Compound & Space group & Case & Method & Electron affinity by the slab's functional [eV] & Ionisation energy by the slab's functional [eV] \\
\hline
InBr$_2$F & #12 & (001) slab & r2SCAN+rVV10 & 4.38 & 7.58 \\